DFT results

According to r²SCAN, V2Ni (I4/mmm) has a density of states within about 0.2 eV of the Fermi level of 1.710 states/eV per atom and a mean Fermi velocity of 2.091 10⁵ m/s.
At the PBEsol level, Co₄NiRu (C2/m) shows a magnetic moment of 1.32 μB/atom.
According to HSE06, Cd4S3Se (Pmn21) has a formation energy of -0.75 eV/atom.
According to mBEEF, Y2MnPt4As3 (P-4m2) has a density of states within about 0.2 eV of the Fermi level of 0.524 states/eV per atom, a spin polarisation near the Fermi level of 15.22 % and a largest spin moment on one atom of 4.058 μB.